First-principles data

We ran PBEsol on the (100) surface plane of MgCd₄Se₅ [I4̄m2, tetragonal] (4.3 Å film) and found that its electron affinity (EA) is 3.81 eV.
When a sheet of Sb4SeSTe4 is calculated with rSCAN (remark: doubtful), the electron affinity (EA) is 4.80 eV.
When the (001) surface plane of cubic SnO₂ [Pa3̄, cubic] (10.3 Å film) is calculated with PBEsol, the electron affinity (EA) is 7.04 eV. Experimentally, SnO2 (P42/mnm) has an electron affinity of 4.8 eV.
When the (100) surface plane of HfGeO₄ [Cmmm, orthorhombic] (9.9 Å film) is calculated with r2SCAN, the electron affinity (EA) is 6.74 eV.
We ran LDA on a sheet of WMoO6 [Pm] (2 layers) (remark: doubtful) and found that its electron affinity (EA) is 8.46 eV.
We ran PBE on a nanosheet of Bi₂Te₂S and found that its electron affinity (EA) is 4.52 eV.
We ran HSE06@PBE on the (11-20) surface of wurtzite InP [P63mc] (8.3 Å film) and found that its electron affinity (EA) is 3.65 eV. Experiment gives InP (F-43m) an electron affinity of 4.4 eV (approximate value).
We ran HSE06@PBE on a nanosheet of AgBiOCl₂ [Cmcm, orthorhombic] (2 layers) (remark: doubtful: the cells may differ in a second way, such as a distortion that only some of them made, so their differences needn't come from the stated change) and found that its electron affinity (EA) is 3.61 eV.
When the (112̄0) surface plane of NaBeAs [P6₃/mmc, hexagonal] (7.6 Å film) is calculated with BLYP, the electron affinity (EA) is 2.75 eV.
We ran PBEsol on a (10-10) film of LiCl (about 14 Å thick, with F for the outermost Cl) and found that its electron affinity (EA) is 1.34 eV.
When a sheet of CrBr3 is calculated with PBE, the electron affinity (EA) is 4.75 eV.
We ran WC on the (112̄0) surface plane of TlAlPAs [P3m1, trigonal] (6.2 Å film) and found that its electron affinity (EA) is 4.67 eV.